At the DFT (PBEsol) level, NiAl (CsCl structure) Σ3 (111)[1-10] STGB containing S substituted for Ni (solute coverage of 1.76 nm⁻²) (remark: not checked against measurements) shows a lowest segregation energy relative to the same kind of site in bulk NiAl (negative if bound) of -1.36 eV.